(11-21)-oriented hexagonal Fe6Ge2Si surface in P-62m, No. 189; r2SCAN; surface energy: 1.51 J/m²
rhombohedral CeHf3N4 in R-3m, No. 166; r2SCAN; net magnetic moment: 0.00 μB per atom